Simulation summary

r2SCAN predicts that oxygen diffusion in bulk face-centered cubic copper (remark: this method missed its lab check) has a Q = E_f + Em (E_f = 0 if no defect must form) of 0.59 eV.

r2SCAN+rVV10 predicts that the tetragonal (P42/nmc) phase of Hf0.5Zr0.5O2 doped with Ga on 6.25% of cation sites, with 1.56% of the O sites vacant for charge compensation (εxx = εyy = +1% referred to the polar phase's (001) plane, this phase's own lowest-energy orientation, one SQS realization, Hf15Zr15Ga2O63) (remark: this method missed its lab check; the tetragonal cell is distorted, and is tetragonal only on average; the atoms moved further after the cell was relaxed, which leaves some stress) has a mean static dielectric constant at fixed strain of 33.4, a clamped static out-of-plane κ for a fourfold axis lying in the film plane of 36.6, a minimum principal static dielectric constant (clamped, constant strain) of 18.8, an intermediate principal static dielectric constant (strain-clamped) of 36.6 and a highest principal static k value at fixed strain of 44.8.

RPBE//r2SCAN+rVV10 predicts that the reaction Ga* + Cl* + Hhfac(g) → Ga(hfac)* + HCl(g) at a top Ga atom (originally bonded to 3 N and 2 Cl) on GaN(0001), with three Cl for every four top Ga atoms (A = 1.05 nm² per surface cell) (remark: not checked against measurements; the polar slab has an unscreened field) has an energy of reaction for ligand uptake of 1.93 eV.

ωB97M-V/SMD//B3LYP-D4 predicts that Si–Si bond cleavage by aqueous OH⁻ at the (100)-like SiH2-Si edge site of the H-terminated Si10 cage cluster (3 additional explicit water molecules, 1 M etchant, associative mechanism) (remark: this method missed its lab check) has a ΔE_elec of the reactant complex vs. separated reactants of -24.1 kJ mol⁻¹, an electronic energy ΔE of the first TS (formation of the silicon-oxygen bond) with the isolated reactants as zero of -19.6 kJ mol⁻¹, an electronic energy of adduct IM1 with respect to the separated reactants of -47.6 kJ mol⁻¹, a TS2 electronic energy referenced to the free reactants (Si-Si bond-breaking step) of -22.7 kJ mol⁻¹, an INT2 electronic energy relative to infinitely separated reactants (bond broken, new substituent on the central atom) of -48.2 kJ mol⁻¹ and an electronic energy of the hydrogen-transfer transition state (TS3) referenced to the infinitely separated reactants of -25.1 kJ mol⁻¹.

harmonic transition-state theory on RPBE//rev-vdW-DF2 gives the reaction Ti(N(CH3)2)4* → Ti(N(CH3)2)3* + N(CH3)2* on Al-terminated Al3Ti(110) (remark: the barrier may be too low, as DFT didn't follow the whole path) a log10 of the reverse reaction rate per site in s⁻¹ at unit coverages and 300 °C of -2.6 and a log10 of the fraction of gas-phase collisions with the surface that lead to reaction at 300 °C of -20.1.

HSE06 gives interstitial O2 in an amorphous In–Ga–Zn oxide with atomic ratio In:Ga:Zn = 1:1:4 (adjacent to a void, where the 0 charge state is a spin-triplet O2 molecule with one O coordinated to no cation and the other to Zn at 2.30 Å, Fermi energy at the conduction band edge, with respect to gaseous O2) (remark: a learned potential made the glass; not checked against measurements, and a related check on crystals missed; without dispersion; one site in one model) a formation energy in charge state -1 of 0.51 eV.

PBEsol on rescaled r2SCAN geometries predicts that a free-standing (111) slab, 0.31 nm thick, of CoSi2 in Fm-3m, cubic (slab of 3 atomic planes cleaved to leave Si 0.77 Å above the underlying Co plane on each face, conduction along [1-21] at 300 K) (remark: not checked against measurements) has a conductance per unit width in the ballistic limit of 4.40 G₀/nm, a ballistic conductance normalised to cross-sectional area of 1.11 ×10¹⁵ S/m², a ratio of ballistic conductance per cross-sectional area to that of the bulk of 1.36 and a σ/σ_bulk in the constant relaxation time approximation with τ = τ_bulk of 1.49.

optB88-vdW//rev-vdW-DF2 gives NbP2 in C2/m, monoclinic (remark: not checked against measurements) a formation enthalpy at 298 K including harmonic vibrational contributions, with solid Nb and black phosphorus as reference states of -0.710 eV per atom.